r²SCAN, from the Fermi surface gives HfRhSn (space group F-43m) an average Drude plasma frequency of 3.92 eV.

r²SCAN+U predicts that LiLa₂CoO₆ (space group R-3, No. 148) has a ΔH_f of -2.58 eV per atom.

r²SCAN+U gives CaCr₂O₄ (space group P2₁/m, No. 11) a density of 4.22 g/cm^3. When CaCr2O4 (phase not stated) is measured, the density is 4.8 g/cm³ (pycnometry).

r2SCAN meta-GGA predicts that ordered Rh₂BiSb₀.₅As₀.₅ (space group Pm, No. 6) has a modulus of rigidity of 40 GPa and an elastic modulus of 108 GPa.

DFT (PBE) predicts that PbI₂ (space group I4₁/amd, No. 141) has a magnetic moment per atom of 0.00 μB per atom.

r2SCAN meta-GGA gives LaIrGe₃ (space group I4mm, No. 107) a magnetic moment per atom of 0.00 μB per atom.

r²SCAN+rVV10 predicts that TaS₄ (space group P2/m, No. 10) has a volume per atom of 22.4 Å³ per atom.

r2SCAN meta-GGA gives Y₂Fe₆Be₁₁ (space group R-3m, No. 166) (no spin) a ΔH_f of 0.10 eV per atom.

G₀W₀@r²SCAN predicts that Li2BaGeS4 (space group I-42m) (start: r²SCAN) has a lowest direct E_g^QP (G0W0 from r2SCAN) of 4.04 eV and an energy of the minimum direct gap above E_g in r²SCAN-based G₀W₀ of 0.00 eV. Experiment gives it a band gap of 3.66 eV (tetragonal).

r²SCAN+D4 predicts that N₂S₃O₂ (space group P2₁, No. 4) has a volume per atom of 17.4 Å³ per atom.

r2SCAN meta-GGA predicts that V5C4 (space group I4/m) has a volume per atom of 9.8 Å³ per atom.

r²SCAN+rVV10 predicts that Na2HfCl6 (space group P21/c) has a volume per atom of 24.2 Å³ per atom.